Computed values

Si3GeO8 (C2), +3.38% shear strain between [010] and [001] by DFT (PBEsol) (remark: doubtful) → hole effective mass (harmonic mean over directions) 2.551 m₀
magnesium zinc oxide (MgZn2O3) (Cmc2_1, no. 36), (001)-plane biaxial strain: +3% by DFT (LDA) → hole effective mass (harmonic mean over directions) 0.766 m₀
Ta3NbN4O4 (Cm, no. 8) by DFT (PBEsol) (remark: doubtful) → hole effective mass (harmonic mean over directions) 1.134 m₀
magnesium cadmium tin oxide (MgCdSn2O6) (R3, no. 146), (10-10)-plane biaxial strain: -0.75% by DFT (PBEsol) → hole effective mass (harmonic mean over directions) 2.153 m₀, strain energy 1.128 meV atom⁻¹, ⟨σ∥⟩ (tension positive) -1.745 GPa
Pb2MoO5 (C2/m) by DFT (LDA) → hole effective mass (harmonic mean over directions) 1.949 m₀
barium aluminum tin oxide (BaAl2SnO6) (R32, no. 155) by DFT (PBEsol) (remark: doubtful: the gap is so narrow that the bands may be inverted) → hole effective mass (harmonic mean over directions) 1.154 m₀
Cd5SeTe4 (R3m), -3.6% biaxial strain in the (0001) plane, other dimensions held by DFT (PBEsol) → hole effective mass (harmonic mean over directions) 0.134 m₀, strain energy 30.24 meV atom⁻¹, ⟨σ∥⟩ (tension positive) -4.182 GPa
Mg4As2O9 (P-3c1), -2.4% biaxial strain in the (0001) plane by DFT (PBE) (remark: doubtful) → hole effective mass (harmonic mean over directions) 3.261 m₀
beta-cristobalite SiO2 (Fd-3m, no. 227) by DFT (PBEsol) (remark: doubtful) → hole effective mass (harmonic mean over directions) 1.547 m₀
strontium aluminum bismuth oxide (Sr2AlBiO6) (Fm-3m, no. 225) by DFT (r2SCAN) (remark: doubtful) → hole effective mass (harmonic mean over directions) 0.979 m₀
tungsten molybdenum oxide (W2MoO9) (Cmmm, no. 65) by PBE+U (remark: doubtful) → hole effective mass (harmonic mean over directions) 1.872 m₀
Ga3AlP3As (R3m, no. 160) by DFT (PBEsol) → hole effective mass (harmonic mean over directions) 0.228 m₀
mercury phosphide (HgP2) (P4_32_12, no. 96) by PBEsol+D3 (remark: doubtful) → hole effective mass (harmonic mean over directions) 0.331 m₀
potassium scandium zirconium oxide (KScZr2O6) (Amm2, no. 38) by DFT (PBEsol) → hole effective mass (harmonic mean over directions) 1.794 m₀
cesium rubidium bismuth fluoride (Cs2RbBiF6) (Fm-3m, no. 225) by AM05 → hole effective mass (harmonic mean over directions) 1.642 m₀
defect chalcopyrite CdIn2Se4 by DFT (r2SCAN) → hole effective mass (harmonic mean over directions) 0.332 m₀
YLaSiGeO7 (P1, no. 1), (010)-plane biaxial strain: +1.2% by DFT (PBE) (remark: doubtful) → hole effective mass (harmonic mean over directions) 2.415 m₀
ordered Ga0.5Al0.5P (P3m1, no. 156), -0.5% strain applied along the [0001] axis by PBE+D3(BJ) → hole effective mass (harmonic mean over directions) 0.337 m₀, strain energy 0.276 meV atom⁻¹, uniaxial stress σ (positive in tension) -0.845 GPa
strontium scandium zirconium oxide (SrSc2ZrO6) (R32, no. 155) by DFT (PBE) → hole effective mass (harmonic mean over directions) 0.871 m₀
ScGe2SbTe5 (P3m1, no. 156), (0001)-plane biaxial strain: +0.75% by rev-vdW-DF2 → hole effective mass (harmonic mean over directions) 0.128 m₀, strain energy 0.770 meV atom⁻¹, ⟨σ∥⟩ (tension positive) 0.596 GPa
calcium cobalt oxide (CaCo2O4) (Pmmn, no. 59) by DFT (r2SCAN) (remark: doubtful) → hole effective mass (harmonic mean over directions) 3.982 m₀
ordered Si0.5Ge0.5 (Cm, no. 8) by optB88-vdW → hole effective mass (harmonic mean over directions) 0.128 m₀
Rb2NaAlF6 (Fm-3m), on the lattice of K2NaAlF6 by DFT (PBE) (remark: doubtful) → hole effective mass (harmonic mean over directions) 4.277 m₀
ordered Hf0.2Zr0.8O2 (R-3m, no. 166) by DFT (PBE) → hole effective mass (harmonic mean over directions) 0.715 m₀